ordered GaTe0.5Se0.5 (space group R3m, no. 160), atomically thin sheet, number of layers: 3
functional: PET-MAD-S 1.6+D3(BJ) (machine-learned potential)
energy of cleavage: 0.30 J/m^2

ordered Hf0.5Ti0.5S2 (space group P2/m, no. 10), atomically thin sheet, layer count 1
functional: PBE+D3(BJ)
energy of cleavage: 0.45 J/m^2

ZrSnTe4 (space group P2/m, no. 10), atomically thin sheet, number of layers: 2
functional: PBE+D3(BJ)
energy of cleavage: 0.48 J/m^2

FeCoP2S6 (space group C2), sheet, 1 layer
functional: rev-vdW-DF2
energy of cleavage: 0.32 J/m^2

SnSSe (space group Cm, no. 8), atomically thin sheet, layer count 1
functional: PET-OMat-S+D3(BJ) (machine-learned potential)
energy of cleavage: 0.33 J/m^2

LiAuI4 (space group P21/c), sheet, 1 layer
functional: MACE-MPA-0+D3(BJ) (machine-learned potential)
energy of cleavage: 0.26 J/m^2

GeSb2Se2Te2 (space group R3m, no. 160), atomically thin sheet, layer count 1
functional: r2SCAN+rVV10
energy of cleavage: 0.37 J/m^2

MoAsBr (space group R3m, no. 160), atomically thin sheet, layer count 1
functional: PET-MAD-S 1.6+D3(BJ) (machine-learned potential)
energy of cleavage: 0.55 J/m^2

YBiI6 (space group R3), sheet, 2 layers
functional: LDA
energy of cleavage: 0.13 J/m^2

3R-MoS2 (space group R3m), sheet, 1 layer
functional: PBE+rVV10L
energy of cleavage: 0.30 J/m^2

Sn2GeSe6 (space group R-3, no. 148), atomically thin sheet, number of layers: 3
functional: PET-OMAD-S+D3(BJ) (machine-learned potential)
energy of cleavage: 0.67 J/m^2

4H-tin disulfide, atomically thin sheet, number of layers: 3
functional: PBE+D3(BJ)
energy of cleavage: 0.33 J/m^2